Calculated properties

formula & system & functional & remark & stable charge across the gap of GaN [e] \\
\hline
V_N–O pair near the Al$_{2}$SiO$_{5}$/GaN(0001) heterointerface & Ga-face GaN(0001)/Al$_{2}$SiO$_{5}$, interface no. 1, 1.5 Å on the GaN side & TASK & one site in one model; shallow levels aren't counted & 1 \\
Ge_Ga near the Al$_{2}$O$_{3}$/GaN(0001) interface & Ga-face GaN(0001)/Al$_{2}$O$_{3}$, interface no. 1, 3.5 Å on the GaN side & HISS & one site in one model; shallow levels aren't counted & 1 \\
C on N's site with added H near the interface of pseudomorphic Al0.25Ga0.75N on GaN(0001) & 3.6 Å into the Al0.25Ga0.75N from interface 1, the Ga face, (0001), of GaN against Al0.25Ga0.75N & HSE & one site in one model; shallow levels aren't counted & 0.00 \\